Pt4In (I4/m, #87) was studied in DFT (PBEsol), where its formation energy per atom equals -0.2 eV per atom.
Within PET-OMAD-S (machine-learned potential), Mg2Cd4S5Te (Cm, #8) is found to have a formation energy per atom of -0.8 eV per atom.
CuHg3Co4S8 (R-3m) was studied in BEEF-vdW (remark: doubtful: it includes the strain energy of another functional's geometry), where its formation energy per atom equals -0.2 eV per atom.
Cu3BiSe4 (Pmn21, #31) was studied in DFT (PBEsol), where its formation energy per atom equals -0.1 eV per atom.
Within DFT (r2SCAN), CdSn5S6 (C2/m, #12) is found to have a formation energy per atom of -0.4 eV per atom.
Within hybrid DFT (HSE06), MnIr5 (Cmmm, #65) (remark: doubtful: it includes the strain energy of another functional's geometry) is found to have a formation energy per atom of -0.1 eV per atom.
MnCo4 (I4/m) was studied in hybrid DFT (HSE06) (remark: doubtful: it includes the strain energy of another functional's geometry), where its formation energy per atom equals -0.1 eV per atom.
Within DFT (r2SCAN), Mg6Si2SO (C2/m, #12) is found to have a formation energy per atom of -0.8 eV per atom.
AuAgSb (F-43m, #216) was studied in DFT (r2SCAN), where its formation energy per atom equals 0.0 eV per atom.
Within MS0, MnGeCl4 (C2/m, #12) (remark: doubtful: it includes the strain energy of another functional's geometry) is found to have a formation energy per atom of -1.1 eV per atom.
Within DFT (r2SCAN), Y3Pd (Pnma, #62) (remark: doubtful: it includes the strain energy of another functional's geometry) is found to have a formation energy per atom of -0.5 eV per atom.
Hf2PSe (R3m, #160) was studied in DFT (PBEsol), where its formation energy per atom equals -1.2 eV per atom.